{"formula": "Cd2HgZnS4", "sg": "P1, no. 1", "xc": "MS1", "calculated largest gap near E_F [eV]": 1.062, "calculated E_gap (HOMO-LUMO) [eV]": 1.062}
{"formula": "In2Ga2PSb3", "sg": "Pmm2", "case": "Sn substituting for Sb (site 3 of 3), 1 in 12", "xc": "SG4", "calculated E_gap (HOMO-LUMO) [eV]": 0.000}
{"formula": "ScPd", "case": "slab cut parallel to the (110) plane, about 9 Å thick, with Hf for the outermost Sc", "xc": "r2SCAN", "N(E) within ~0.2 eV of E_F [states/eV per atom]": 0.852}
{"formula": "Ca2LaAu2", "sg": "P4/mbm", "case": "(101) surface, 7.6 Å film", "xc": "HISS", "N(E) within ~0.2 eV of E_F [states/eV per atom]": 0.625}
{"formula": "Ag2Cu7", "sg": "P-31m", "case": "(11-20) surface, 9.1 Å film", "xc": "BEEF-vdW", "work function φ [eV]": 4.66}
{"formula": "Hf3Ta2Ge3", "sg": "P63/mcm", "case": "neutral Ta vacancy, 32-atom cell", "xc": "rev-vdW-DF2", "N(E) within ~0.4 eV of E_F [states/eV per atom]": 0.501}
{"formula": "AlB2-type niobium diboride", "case": "N at the B position (NB), 1 in 16", "xc": "vdW-DF3-opt2", "N(E) within ~0.4 eV of E_F [states/eV per atom]": 0.381}
{"formula": "fergusonite lanthanum niobate", "case": "Ni at the Nb position (NiNb), 1 in 4", "xc": "r2SCAN", "total spin magnetic moment of the cell [Bohr magnetons]": 5, "largest on-site spin moment [Bohr magnetons]": 2.183}
{"formula": "Ba2HfO4(001)", "sg": "I4/mmm, no. 139", "case": "13.3 Å film", "xc": "r2SCAN+D3(BJ)", "VBM depth below vacuum [eV]": 3.83}
{"formula": "RbAg3CdC6N6", "sg": "P312", "xc": "r2SCAN", "calculated largest gap near E_F [eV]": 2.924, "calculated E_gap (HOMO-LUMO) [eV]": 2.924}
{"formula": "InB3N3P", "sg": "Amm2, no. 38", "xc": "rev-vdW-DF2", "remark": "doubtful", "N(E) within ~0.4 eV of E_F [states/eV per atom]": 0.231}
{"formula": "cinnabar (HgS)", "sg": "P3221", "case": "C substituting for S, 1 in 12", "xc": "MACE-MPA-0 (machine-learned potential)", "remark": "doubtful: it includes the strain energy of another functional's geometry", "substitutional energy [eV]": 4.87}
{"formula": "Pd8AuSn2", "sg": "Immm", "xc": "r2SCAN+rVV10", "N(E) within ~0.4 eV of E_F [states/eV per atom]": 0.395}
{"formula": "Li2VGeO5", "sg": "P4/nmm", "xc": "r2SCAN+rVV10", "largest on-site spin moment [Bohr magnetons]": 0.775}
{"formula": "TaFeIr6", "sg": "Pmma, no. 51", "xc": "r2SCAN", "remark": "not the ground state", "calculated band gap E_g [eV]": 0.00}
{"formula": "MgAgZn2", "sg": "I4/mmm", "case": "Au substituting for Zn, 1 in 16", "xc": "PET-MAD-S 1.6 (machine-learned potential)", "substitutional energy [eV]": -0.78}